Simulation summary

According to r²SCAN, an O atom (bonded to 2 In and 1 Ga; 1.89 Å from the defect) at interstitial H (charge +1; as a hydroxyl; nearest metals In at 2.4 Å, Ga at 2.6 Å, In at 2.7 Å, In at 2.9 Å and Ga at 3.2 Å) in a-InGaO (In:Ga = 3:1) (remark: not checked against measurements; a learned potential made the glass; without the cell's charged background, about 0.2 eV higher per unit of positive charge; with the core hole its sign may differ) has an initial-state chemical shift of the O 1s binding energy from its mean in the defect-free film of 0.09 eV and a defect-induced initial-state shift in the O 1s binding energy of the same atom of 0.25 eV.
At the PBE0-D3(BJ)//ωB97X-D3(BJ) level, dissociative ionization of gas-phase IrF6 by electron impact to give IrF5⁺ + F + 2e⁻ (remark: not checked against measurements) shows a 0 K thermochemical threshold energy of 15.02 eV.
At the RPBE + Boltzmann transport with electron-phonon scattering level, LiPdAl2 in Fm-3m (remark: the same calculation in r2SCAN missed its lab check) shows a phonon-limited electrical resistivity at 295 K of 6.49 uOhm cm and an EMFP at 295 K (ρλ product / phonon-limited resistivity) of 17.0 nm.
At the r2SCAN+rVV10 level, (dimethylamino)trimethylsilane adsorbed on bare WC(0001), ending in W (in-plane cell area 0.88 nm²) (remark: a lower, reacted state exists) shows a change in the surface-normal dipole moment per cell on adsorption, positive if its positive end is on the vacuum side of 0.79 e Å, a ΔΦ of -1.64 eV, a zero-point energy (ZPE) contribution to the adsorption energy of 0.00 eV and a harmonic entropy change of adsorption, ΔS_ads(250 °C, 1 bar) of -213 J/(mol K).